Calculated properties

Within ωB97M-V/SMD//B3LYP-D4 with no outer waters, the aqueous complexation reaction [Al(H2O)6]3+ + C6H15NO3 = [Al(C6H16NO3)(OH)(H2O)4]3+ + H2O (ligand, in any protonation state: triethanolamine) (remark: this method missed its lab check; the method's mean absolute error on like measurements is 8.1 log units) is found to have a log K for binding at 25 °C of 12.0 and a standard Gibbs free energy change for the reaction at 25 °C of -68.5 kJ/mol.

Within DLPNO-CCSD(T)/CBS//B3LYP-D4 plus ωB97M-V/SMD solvation with no outer waters, the complexation reaction [SiF4(H2O)2] + F⁻ ⇌ [SiF5(H2O)]⁻ + H2O in aqueous solution (remark: the same calculation in ωB97M-V/SMD missed its lab check; the method's mean absolute error on like measurements is 9.5 log units) is found to have a log K for binding at 25 °C of 23.1.

Within ωB97M-V/C-PCM//B3LYP-D4 with no outer waters, the aqueous complexation reaction [Sc(H2O)7]3+ + NH2OH = [Sc(NH2OH)(H2O)6]3+ + H2O (ligand, in any protonation state: hydroxylamine) (remark: the same calculation in ωB97M-V/SMD missed its lab check) is found to have a log K for binding at 25 °C of 6.7.

Within r²SCAN-D4/SMD//B3LYP-D4 with no outer waters, the formation of [Ni(C7H6N2)(H2O)5]²⁺ from [Ni(H2O)6]²⁺ and C7H6N2 in aqueous solution with release of H2O (ligand, in any protonation state: benzimidazole) (remark: the same calculation in ωB97M-V/SMD missed its lab check; the method's mean absolute error on like measurements is 8.8 log units) is found to have a log K for binding at 25 °C of 3.9.

Within LC-ωPBE-D3(BJ)/SMD//B3LYP-D4 with no outer waters, the formation of [Cu(CH4N2S)(H2O)5]²⁺ from [Cu(H2O)6]²⁺ and CH4N2S in aqueous solution with release of H2O (ligand, in any protonation state: thiourea) (remark: the same calculation in ωB97M-V/SMD missed its lab check; the method's mean absolute error on like measurements is 8.8 log units; a structure keeps a stray imaginary mode) is found to have a log K for binding at 25 °C of 5.0.

the aqueous-phase reaction [Zn(NH3)3(H2O)3]²⁺ + NH3 → [Zn(NH3)4]²⁺ + 3 H2O was studied in ωB97M-V/SMD//B3LYP-D4 with no outer waters (remark: this method missed its lab check; the method's mean absolute error on like measurements is 8.1 log units), where its log K for binding at 25 °C equals 8.2 and its standard Gibbs free energy change for the reaction at 25 °C equals -47.0 kJ/mol.

the complexation equilibrium [Mn(H2O)6]²⁺ + H2PO4⁻ ⇌ [Mn(H2PO4)(H2O)5]⁺ + H2O in water (ligand, in any protonation state: phosphate) was studied in ωB97M-V/C-PCM//B3LYP-D4 with no outer waters (remark: the same calculation in ωB97M-V/SMD missed its lab check), where its log K for binding at 25 °C equals 9.5.

Within ωB97M-V/C-PCM//B3LYP-D4 with no outer waters, the complexation equilibrium [Mn(HO2)(H2O)5]²⁺ + HO2⁻ ⇌ [Mn(HO2)2(H2O)4]⁺ + H2O in water (ligand, in any protonation state: peroxide) (remark: the same calculation in ωB97M-V/SMD missed its lab check; spin-contaminated) is found to have a log K for binding at 25 °C of 26.5.

Within LC-ωPBE-D3(BJ)/SMD//B3LYP-D4 with no outer waters, the complexation equilibrium [Ni(H2O)6]²⁺ + C3H3N2⁻ ⇌ [Ni(C3H4N2)(OH)(H2O)4]⁺ + H2O in water (ligand, in any protonation state: pyrazole) (remark: the same calculation in ωB97M-V/SMD missed its lab check; the method's mean absolute error on like measurements is 8.8 log units) is found to have a log K for binding at 25 °C of 15.6.

the aqueous equilibrium [Zn(HO2)2(H2O)3] + HO2⁻ ⇌ [Zn(HO2)3(H2O)2]⁻ + H2O (ligand, in any protonation state: peroxide) was studied in LC-ωPBE-D3(BJ)/SMD//B3LYP-D4 with no outer waters (remark: the same calculation in ωB97M-V/SMD missed its lab check; the method's mean absolute error on like measurements is 8.8 log units), where its log K for binding at 25 °C equals 7.4.

Within r²SCAN-D4/SMD//B3LYP-D4 with no outer waters, the aqueous equilibrium [Ga(H2O)6]³⁺ + C2H3N3 ⇌ [Ga(C2H3N3)(H2O)5]³⁺ + H2O (ligand, in any protonation state: 1,2,3-triazole) (remark: the same calculation in ωB97M-V/SMD missed its lab check; the method's mean absolute error on like measurements is 8.8 log units) is found to have a log K for binding at 25 °C of 1.4.

Within r²SCAN-D4/SMD//B3LYP-D4 with 12 explicit outer waters, the aqueous equilibrium [Ag(H2O)4]⁺ + C5H7O2⁻ ⇌ [Ag(C5H7O2)(H2O)2] + 2 H2O (ligand, in any protonation state: acetylacetonate) (remark: the same calculation in ωB97M-V/SMD missed its lab check; the method's mean absolute error on like measurements is 1.9 log units) is found to have a log K for binding at 25 °C of 3.3.

Within r²SCAN-D4/SMD//B3LYP-D4 with no outer waters, the ligand substitution [Fe(H2O)6]³⁺ + C6H4NO2⁻ → [Fe(C6H4NO2)(H2O)4]²⁺ + 2 H2O in water (ligand, in any protonation state: picolinate) (remark: the same calculation in ωB97M-V/SMD missed its lab check; the method's mean absolute error on like measurements is 8.8 log units) is found to have a log K for binding at 25 °C of 21.3.

Within ωB97M-V/SMD//B3LYP-D4 with 12 explicit outer waters, the ligand exchange [Cu(H2O)6]²⁺ + C3H5O3⁻ ⇄ [Cu(C3H5O3)(H2O)4]⁺ + 2 H2O in aqueous medium (ligand, in any protonation state: L-lactate) (remark: this method missed its lab check; the method's mean absolute error on like measurements is 1.8 log units) is found to have a log K for binding at 25 °C of 4.1 and a standard Gibbs free energy change for the reaction at 25 °C of -23.4 kJ/mol.

Within ωB97M-V/C-PCM//B3LYP-D4 with no outer waters, [Cu(H2O)4]⁺(aq) + C2H3N3(aq) ⇌ [Cu(C2H3N3)(H2O)2]⁺(aq) + 2 H2O (ligand, in any protonation state: 1,2,3-triazole) (remark: the same calculation in ωB97M-V/SMD missed its lab check) is found to have a log K for binding at 25 °C of 4.3.

Within PBE0-D3(BJ)/SMD//B3LYP-D4 with no outer waters, the formation of [Al(NO2)(H2O)5]²⁺ from [Al(H2O)6]³⁺ and NO2⁻ in aqueous solution with release of H2O (ligand, in any protonation state: nitrite) (remark: the same calculation in ωB97M-V/SMD missed its lab check; the method's mean absolute error on like measurements is 8.8 log units) is found to have a log K for binding at 25 °C of 6.8.